DFT results

When a monolayer of BN atop a polar Ga2Se3 monolayer isostructural with α-In2Se3 (√7×√7 on √3×√3 cells, rotated by 11°, the polar layer strained to fit, the polar layer's dipole towards BN, which lies on its fourfold side) is calculated with HSE06 on r2SCAN+rVV10 geometries (remark: not checked against measurements), the computed bandgap is 1.79 eV. We ran PBEsol on defective BaTiO3 in the perovskite structure with 1 Ba vacancy and 2 Ti-site Ta per 8 f.u. (most stable configuration found, cell and ions fully relaxed, Cm symmetry) (remark: not checked against measurements) and found that its computed bandgap is 1.94 eV. When MoAl3 (space group C2/m) is calculated with optB88-vdW//rev-vdW-DF2 (remark: on a k-mesh that can miss the band edges), the computed bandgap is 0.04 eV. As measured, MoAl3 (phase not stated) has a band gap of 0 eV (metallic, no gap). When HfO2 in the tetragonal P42/nmc phase with 6.25% silicon substitution on the cation sublattice (Hf30Si2O64 SQS supercell, one configuration, matched to the polar phase's (111) plane at +1% biaxial strain, own lowest-energy orientation) is calculated with HSE06 on r2SCAN+rVV10 geometries (remark: not checked against measurements; the tetragonal cell is distorted, and is tetragonal only on average), the computed bandgap (counting any defect levels) is 6.24 eV. We ran HSE06 on ZrO2 in the polar orthorhombic Pca2_1 structure doped with Si at 6.25% of cation sites and containing uncompensated O vacancies at 1.56% of O sites (fully relaxed, single Zr30Si2O63 SQS) (remark: not checked against measurements) and found that its computed bandgap (counting any defect levels) is 2.17 eV. When wurtzite GaN in which Ca replaces 6.25% of the cations and 2.08% of the N sites are left vacant for charge compensation (fully relaxed, single Ga45Ca3N47 SQS) is calculated with HSE06 (remark: this method missed its lab check), the computed bandgap (counting any defect levels) is 2.11 eV. We ran HSE06 on r2SCAN+rVV10 geometries on WSe2 (5 ML, layer sequence AbA CaC AbA CaC AbA) (site order: bottom to top, uppercase = anion) (remark: not checked against measurements) and found that its computed bandgap is 1.64 eV. When wurtzite AlN doped with 33.3% Y on the cation sites ((0001) film, 0% epitaxial strain, one Al32Y16N48 SQS supercell) is calculated with HSE06 on r2SCAN+rVV10 geometries (remark: this method missed its lab check), the computed bandgap (counting any defect levels) is 3.91 eV. When rutile TiO2 with 2 Ga for Ti and 2 Cl for O in 8 formula units (lowest arrangement found, stress-free, space group Cm) is calculated with r2SCAN+rVV10 (remark: not checked against measurements), the computed bandgap is 2.69 eV. We ran HSE06 on wurtzite Al0.67Sc0.33N co-doped with Zn (8.33% of cation sites) and Ti (8.33% of cation sites) (fully relaxed, single Al24Sc16Ti4Zn4N48 SQS) (remark: this method missed its lab check) and found that its computed bandgap (counting any defect levels) is 2.99 eV. When polar orthorhombic (Pca21) Hf0.25Zr0.75O2 (σ = 0, Zr24Hf8O64 SQS (one configuration), lowest path found for P reversal of 32 f.u., no constraint on the path) is calculated with HSE06 on r2SCAN+rVV10 geometries, the computed bandgap (at the transition state) is 5.88 eV. We ran HSE06 on r2SCAN+rVV10 geometries on polar orthorhombic ZrO2 (space group 29) with cation-site Ba at 6.25% and compensating O vacancies on 3.12% of the O sublattice (stress-free, single Zr30Ba2O62 special quasirandom structure, collective polarization reversal through the Pbcm intermediate with oxygen crossing the cation planes) and found that its computed bandgap (at the transition state) is 4.92 eV.